DFT results

BaAuAgSnGe in C2; PBEsol (remark: without LO-TO splitting); highest-frequency Γ mode without LO–TO splitting 174 1/cm
trigonal Li1 Sc1 Te2 in P3̄m1, no. 164; PET-OMAD-S (machine-learned potential) (remark: without LO-TO splitting); highest-frequency Γ mode without LO–TO splitting 314 1/cm
rhombohedral C1 Ga1 V2 in R3̄m, no. 166; PBEsol (remark: without LO-TO splitting); highest-frequency Γ mode without LO–TO splitting 732 1/cm
monoclinic Rb2 Sb1 Te4 Y1 in P2/m, no. 10, with the lattice vectors of K₂YSbTe₄; r²SCAN (remark: without LO-TO splitting); highest-frequency Γ mode without LO–TO splitting 175 1/cm
tetragonal Ba2 Cd2 O1 P2 in I4/mmm, no. 139, with the lattice vectors of Ba₂Sr₂P₂O; PBEsol (remark: without LO-TO splitting); highest-frequency Γ mode without LO–TO splitting 338 1/cm
rhombohedral ordered Zn₀.₂Hg₀.₈S₀.₄Te₀.₆ in R3m, no. 160; Stillinger-Weber (force field) (remark: without LO-TO splitting); highest-frequency Γ mode without LO–TO splitting 392 1/cm
AlIn2GaO6 in P-6m2; r²SCAN (remark: without LO-TO splitting); highest-frequency Γ mode without LO–TO splitting 739 1/cm
Ba2SrO3 in Immm; PBEsol (remark: without LO-TO splitting); highest-frequency Γ mode without LO–TO splitting 323 1/cm
Ti6O in P-31m, +2% uniaxial strain along [11-20], other dimensions held; PBEsol (remark: without LO-TO splitting); highest-frequency Γ mode without LO–TO splitting 507 1/cm
rhombohedral Ga1 Ge1 Sb2 in R3̄m, no. 166; HSE06 (remark: without LO-TO splitting); highest-frequency Γ mode without LO–TO splitting 140 1/cm
tetragonal ordered Hg₀.₈Zn₀.₂S in I4̄m2, no. 119, uniaxial strain ε = -0.5% along [100]; PET-OMAD-S (machine-learned potential) (remark: without LO-TO splitting); highest-frequency Γ mode without LO–TO splitting 282 1/cm
tetragonal ordered Mg₀.₅Hg₀.₅GeAs₂ in I4̄, no. 82, uniaxial strain ε = +1.2% along [001]; PBEsol (remark: without LO-TO splitting); highest-frequency Γ mode without LO–TO splitting 290 1/cm
β-Sn in I41/amd, +1% uniaxial strain along [001]; GFN1-xTB (tight binding) (remark: without LO-TO splitting); highest-frequency Γ mode without LO–TO splitting 206 1/cm; vs lab value: unstrained Sn (β-Sn, I41/amd): highest zone-centre phonon = 132.5 cm⁻¹ (Γ5 mode, neutron scattering)
tetragonal Al2 B1 Ga1 N4 in I4̄, no. 82, pressure: 4 GPa; r²SCAN (remark: without LO-TO splitting); highest-frequency Γ mode without LO–TO splitting 826 1/cm
orthorhombic Cu2 Ge1 S2 Se1 in Imm2, no. 44, +1% (001) biaxial strain; r²SCAN (remark: without LO-TO splitting); highest-frequency Γ mode without LO–TO splitting 379 1/cm
BaAu2GaGe in I-4m2, -1.5% biaxial strain in the (110) plane; r²SCAN (remark: without LO-TO splitting); highest-frequency Γ mode without LO–TO splitting 172 1/cm